Compound & System & Method & Remark & TS Hirshfeld charge (reacting Si atom) [e] & TS Hirshfeld charge (reacting F atom) [e] & TS Hirshfeld charge (reacting H atom) [e] \\
\hline
a-Si3N4 surface at coverages of 4.3 nm⁻² for NH2 and 4.3 nm⁻² for NH & etch step (*N)2SiF2 + HF(g) → (*N)SiF3 + *NH (HF breaking the Si-N back bond; once the site has reacted with 1 HF), Si site with initial bond lengths Si-F 1.59, 1.60 Å and Si-N 1.72, 1.73 Å, breaking the 1.72 Å bond, 1.16 nm² cell & r²SCAN+rVV10 & one patch of a glass that a learned potential made; one site of one small amorphous model; the surface is metastable, as it has a lower form & 0.55 & -0.27 & 0.09 \\